Computed values

With r2SCAN, we obtain for orthorhombic Mn2GaGe2N5 (space group C222) (temperature: 300) (remark: without scattering by spins) a LTC in the direction of easiest heat flow at 300 K from the phonon Boltzmann equation at the r2SCAN level of 46.11 W/(m·K), an isotope-pure κph at T = 300 K, averaged over directions (BTE, r2SCAN) of 45.47 W/(m·K), a lattice thermal conductivity κa at 300 K from r2SCAN BTE calculations of 46.11 W/(m·K), a lattice contribution to the thermal conductivity along b at 300 K (Boltzmann transport, r2SCAN meta-GGA) of 40.33 W/(m·K) and a phonon thermal conductivity along the c axis at 300 K from r2SCAN Boltzmann transport calculations of 44.91 W/(m·K).
With r2SCAN+rVV10, we obtain for LiBSe2 (space group I-42d) (temperature: 300, grain: 20) a LTC in the direction of easiest heat flow at 300 K from the phonon Boltzmann equation at the r2SCAN level of 11.32 W/(m·K), an isotope-pure κph at T = 300 K, averaged over directions (BTE, r2SCAN) of 11.00 W/(m·K), a proportion of heat-carrying phonon scattering due to four-phonon interactions in an r2SCAN BTE calculation at 300 K of 7.0 %, a phonon MFP at 50% of cumulative κL at 300 K from the Boltzmann transport equation with r2SCAN of 68.7 nm, a lattice thermal conductivity κa at 300 K from r2SCAN BTE calculations of 10.09 W/(m·K) and a lattice contribution to the thermal conductivity along b at 300 K (Boltzmann transport, r2SCAN meta-GGA) of 10.09 W/(m·K).
Calculations on tetragonal ZnGeN2 (space group P-4m2) (temperature: 300, grain: 20) with r2SCAN yield a LTC in the direction of easiest heat flow at 300 K from the phonon Boltzmann equation at the r2SCAN level of 78.19 W/(m·K), an isotope-pure κph at T = 300 K, averaged over directions (BTE, r2SCAN) of 86.47 W/(m·K), a proportion of heat-carrying phonon scattering due to four-phonon interactions in an r2SCAN BTE calculation at 300 K of 3.5 %, a phonon MFP at 50% of cumulative κL at 300 K from the Boltzmann transport equation with r2SCAN of 236.3 nm, a lattice thermal conductivity κa at 300 K from r2SCAN BTE calculations of 78.19 W/(m·K) and a lattice contribution to the thermal conductivity along b at 300 K (Boltzmann transport, r2SCAN meta-GGA) of 78.19 W/(m·K).
Calculations on orthorhombic TlCuZrS3 (space group Cmcm) (temperature: 300) with r2SCAN yield a LTC in the direction of easiest heat flow at 300 K from the phonon Boltzmann equation at the r2SCAN level of 2.57 W/(m·K), an isotope-pure κph at T = 300 K, averaged over directions (BTE, r2SCAN) of 1.69 W/(m·K), a proportion of heat-carrying phonon scattering due to four-phonon interactions in an r2SCAN BTE calculation at 300 K of 19.0 %, a phonon MFP at 50% of cumulative κL at 300 K from the Boltzmann transport equation with r2SCAN of 5.3 nm, a lattice thermal conductivity κa at 300 K from r2SCAN BTE calculations of 2.57 W/(m·K) and a lattice contribution to the thermal conductivity along b at 300 K (Boltzmann transport, r2SCAN meta-GGA) of 0.47 W/(m·K).
With r2SCAN, we obtain for CaPtSn2O6 (space group Cmmm) (temperature: 300) (remark: without scattering by electrons) a LTC in the direction of easiest heat flow at 300 K from the phonon Boltzmann equation at the r2SCAN level of 20.50 W/(m·K), an isotope-pure κph at T = 300 K, averaged over directions (BTE, r2SCAN) of 19.23 W/(m·K), a lattice thermal conductivity κa at 300 K from r2SCAN BTE calculations of 20.50 W/(m·K), a lattice contribution to the thermal conductivity along b at 300 K (Boltzmann transport, r2SCAN meta-GGA) of 15.94 W/(m·K) and a phonon thermal conductivity along the c axis at 300 K from r2SCAN Boltzmann transport calculations of 20.33 W/(m·K).
With r2SCAN, we obtain for rhombohedral Zn2Sc2O5 (space group R3m) a LTC in the direction of easiest heat flow at 300 K from the phonon Boltzmann equation at the r2SCAN level of 11.79 W/(m·K).
With r2SCAN, we obtain for orthorhombic RbSnBi (space group C2221) (temperature: 300) a LTC in the direction of easiest heat flow at 300 K from the phonon Boltzmann equation at the r2SCAN level of 0.28 W/(m·K), an isotope-pure κph at T = 300 K, averaged over directions (BTE, r2SCAN) of 0.27 W/(m·K), a proportion of heat-carrying phonon scattering due to four-phonon interactions in an r2SCAN BTE calculation at 300 K of 11.5 %, a phonon MFP at 50% of cumulative κL at 300 K from the Boltzmann transport equation with r2SCAN of 17.0 nm, a lattice thermal conductivity κa at 300 K from r2SCAN BTE calculations of 0.27 W/(m·K) and a lattice contribution to the thermal conductivity along b at 300 K (Boltzmann transport, r2SCAN meta-GGA) of 0.28 W/(m·K).
With r2SCAN+rVV10, we obtain for monoclinic Cu2In2Te3I2 (space group C2) (temperature: 300) a LTC in the direction of easiest heat flow at 300 K from the phonon Boltzmann equation at the r2SCAN level of 2.33 W/(m·K), an isotope-pure κph at T = 300 K, averaged over directions (BTE, r2SCAN) of 2.00 W/(m·K), a proportion of heat-carrying phonon scattering due to four-phonon interactions in an r2SCAN BTE calculation at 300 K of 13.0 %, a phonon MFP at 50% of cumulative κL at 300 K from the Boltzmann transport equation with r2SCAN of 66.6 nm, a lattice thermal conductivity κa at 300 K from r2SCAN BTE calculations of 2.18 W/(m·K) and a lattice contribution to the thermal conductivity along b at 300 K (Boltzmann transport, r2SCAN meta-GGA) of 1.74 W/(m·K).
Calculations on GeSiSe4 (space group I-4) (temperature: 300) with r2SCAN+rVV10 yield a LTC in the direction of easiest heat flow at 300 K from the phonon Boltzmann equation at the r2SCAN level of 5.83 W/(m·K), an isotope-pure κph at T = 300 K, averaged over directions (BTE, r2SCAN) of 4.69 W/(m·K), a proportion of heat-carrying phonon scattering due to four-phonon interactions in an r2SCAN BTE calculation at 300 K of 10.3 %, a phonon MFP at 50% of cumulative κL at 300 K from the Boltzmann transport equation with r2SCAN of 35.7 nm, a lattice thermal conductivity κa at 300 K from r2SCAN BTE calculations of 3.89 W/(m·K) and a lattice contribution to the thermal conductivity along b at 300 K (Boltzmann transport, r2SCAN meta-GGA) of 3.89 W/(m·K).
Calculations on orthorhombic NaAlSbAs3 (space group Pnma) (temperature: 300) with r2SCAN+rVV10 yield a LTC in the direction of easiest heat flow at 300 K from the phonon Boltzmann equation at the r2SCAN level of 2.16 W/(m·K), an isotope-pure κph at T = 300 K, averaged over directions (BTE, r2SCAN) of 1.15 W/(m·K), a proportion of heat-carrying phonon scattering due to four-phonon interactions in an r2SCAN BTE calculation at 300 K of 27.4 %, a phonon MFP at 50% of cumulative κL at 300 K from the Boltzmann transport equation with r2SCAN of 7.3 nm, a lattice thermal conductivity κa at 300 K from r2SCAN BTE calculations of 0.54 W/(m·K) and a lattice contribution to the thermal conductivity along b at 300 K (Boltzmann transport, r2SCAN meta-GGA) of 2.16 W/(m·K).
Calculations on orthorhombic NaMgCl3 (space group Pnma) (temperature: 300) with r2SCAN yield a LTC in the direction of easiest heat flow at 300 K from the phonon Boltzmann equation at the r2SCAN level of 1.37 W/(m·K), an isotope-pure κph at T = 300 K, averaged over directions (BTE, r2SCAN) of 1.31 W/(m·K), a proportion of heat-carrying phonon scattering due to four-phonon interactions in an r2SCAN BTE calculation at 300 K of 19.0 %, a phonon MFP at 50% of cumulative κL at 300 K from the Boltzmann transport equation with r2SCAN of 7.6 nm, a lattice thermal conductivity κa at 300 K from r2SCAN BTE calculations of 1.32 W/(m·K) and a lattice contribution to the thermal conductivity along b at 300 K (Boltzmann transport, r2SCAN meta-GGA) of 1.37 W/(m·K).
Calculations on orthorhombic YOF (space group Pbca) (temperature: 300) with r2SCAN yield a LTC in the direction of easiest heat flow at 300 K from the phonon Boltzmann equation at the r2SCAN level of 6.73 W/(m·K), an isotope-pure κph at T = 300 K, averaged over directions (BTE, r2SCAN) of 5.62 W/(m·K), a proportion of heat-carrying phonon scattering due to four-phonon interactions in an r2SCAN BTE calculation at 300 K of 5.4 %, a phonon MFP at 50% of cumulative κL at 300 K from the Boltzmann transport equation with r2SCAN of 19.8 nm, a lattice thermal conductivity κa at 300 K from r2SCAN BTE calculations of 4.10 W/(m·K) and a lattice contribution to the thermal conductivity along b at 300 K (Boltzmann transport, r2SCAN meta-GGA) of 6.00 W/(m·K).